r2SCAN meta-GGA run on BiRbClF6 (No. 6) finished: calculated density = 3.31 g/cm^3, formation energy ΔEcp relative to the most competing phases = 40 meV atom⁻¹, cohesive energy per atom = 3.17 eV per atom
r2SCAN meta-GGA run on Al2CoZr4 (No. 65) finished: calculated density = 6.01 g/cm^3, formation energy ΔEcp relative to the most competing phases = 99 meV atom⁻¹, cohesive energy per atom = 5.29 eV per atom, D(EF) = 0.83 per eV per atom
DFT (PBE) run on AuFe3N (No. 221) finished: calculated density = 10.77 g/cm^3, formation energy ΔEcp relative to the most competing phases = -15 meV atom⁻¹, cohesive energy per atom = 4.68 eV per atom, D(EF) = 0.91 per eV per atom
r2SCAN meta-GGA run on BeLi3F5 (No. 31) finished: calculated density = 2.49 g/cm^3, formation energy ΔEcp relative to the most competing phases = 23 meV atom⁻¹, cohesive energy per atom = 4.71 eV per atom
r²SCAN+rVV10 run on Fe2RaSe4 (No. 87) finished: calculated density = 5.98 g/cm^3, formation energy ΔEcp relative to the most competing phases = -79 meV atom⁻¹, cohesive energy per atom = 4.20 eV per atom
r2SCAN meta-GGA run on Be2Rh2Ba (No. 139), treated as non-magnetic finished: calculated density = 6.27 g/cm^3, cohesive energy per atom = 4.52 eV per atom, D(EF) = 0.30 per eV per atom
r²SCAN+rVV10 run on MnThPN (No. 129) finished: calculated density = 7.76 g/cm^3, cohesive energy per atom = 6.03 eV per atom
r²SCAN+rVV10 run on beta-CrPO4 (Cmcm) finished: calculated density = 4.00 g/cm^3, cohesive energy per atom = 5.59 eV per atom
r2SCAN meta-GGA run on FeRu2Si (No. 225) finished: calculated density = 9.38 g/cm^3, cohesive energy per atom = 5.94 eV per atom, D(EF) = 0.51 per eV per atom
r2SCAN meta-GGA run on AlNi4Mn3 (No. 229) finished: calculated density = 7.20 g/cm^3, cohesive energy per atom = 4.36 eV per atom, D(EF) = 0.562 per eV per atom
r2SCAN meta-GGA run on Ca3N2 (F-43m) finished: calculated density = 2.60 g/cm^3, formation energy ΔEcp relative to the most competing phases = 164 meV atom⁻¹, cohesive energy per atom = 3.95 eV per atom; vs expt.: Ca3N2 (Ia-3): density 2.63 g/cm³ (288 to 298 K)
r2SCAN meta-GGA run on LiV2O4 (Fd-3m) finished: calculated density = 4.15 g/cm^3, formation energy ΔEcp relative to the most competing phases = 8 meV atom⁻¹, cohesive energy per atom = 5.80 eV per atom, D(EF) = 0.15 per eV per atom
DFT (PBE) run on V2B2As (P63/mmc) finished: calculated density = 6.26 g/cm^3, formation energy ΔEcp relative to the most competing phases = 34 meV atom⁻¹, cohesive energy per atom = 5.91 eV per atom, D(EF) = 0.51 per eV per atom
r²SCAN+rVV10 run on PbCs2SeBr6 (No. 87) finished: calculated density = 4.53 g/cm^3, formation energy ΔEcp relative to the most competing phases = 109 meV atom⁻¹, cohesive energy per atom = 2.76 eV per atom
r2SCAN meta-GGA run on α-vanadyl sulfate finished: calculated density = 3.50 g/cm^3, formation energy ΔEcp relative to the most competing phases = 18 meV atom⁻¹, cohesive energy per atom = 5.03 eV per atom; vs expt.: density 3.36 g/cm³ (α, powder, X-ray density)
r2SCAN meta-GGA run on X2-LSO finished: calculated density = 7.42 g/cm^3, formation energy ΔEcp relative to the most competing phases = -10 meV atom⁻¹, cohesive energy per atom = 7.06 eV per atom; vs expt.: density 7.4 g/cm³
r2SCAN meta-GGA run on U3Si2 (P4/mbm) finished: calculated density = 11.69 g/cm^3, cohesive energy per atom = 5.42 eV per atom, D(EF) = 1.19 per eV per atom; vs expt.: density 12.2 g/cm³ (tetragonal, X-ray density)
r2SCAN meta-GGA run on CdPd2Sm2 (No. 127) finished: calculated density = 9.10 g/cm^3, formation energy ΔEcp relative to the most competing phases = -15 meV atom⁻¹, D(EF) = 0.66 per eV per atom
r2SCAN meta-GGA run on MoReOs (Ama2) finished: calculated density = 17.68 g/cm^3, formation energy ΔEcp relative to the most competing phases = 163 meV atom⁻¹, cohesive energy per atom = 7.00 eV per atom, D(EF) = 0.98 per eV per atom
r2SCAN meta-GGA run on Rh4KAs3 (No. 123) finished: calculated density = 7.42 g/cm^3, cohesive energy per atom = 4.50 eV per atom, D(EF) = 0.51 per eV per atom
r2SCAN meta-GGA run on InPt2Li (No. 139) finished: calculated density = 13.74 g/cm^3, formation energy ΔEcp relative to the most competing phases = -69 meV atom⁻¹, cohesive energy per atom = 4.53 eV per atom, D(EF) = 0.26 per eV per atom
r2SCAN meta-GGA run on BaFeI4 (P21/m) finished: calculated density = 4.42 g/cm^3, formation energy ΔEcp relative to the most competing phases = 85 meV atom⁻¹, cohesive energy per atom = 3.11 eV per atom
r²SCAN+rVV10 run on La2Eu2C2Cl5 (Immm) finished: calculated density = 4.87 g/cm^3, formation energy ΔEcp relative to the most competing phases = 74 meV atom⁻¹, cohesive energy per atom = 5.22 eV per atom, D(EF) = 0.39 per eV per atom
DFT (PBEsol) run on AlZr2 (No. 139) finished: calculated density = 5.76 g/cm^3, D(EF) = 0.84 per eV per atom; vs expt.: AlZr2 (phase not stated): density 5.654 g/cm³ (X-ray density)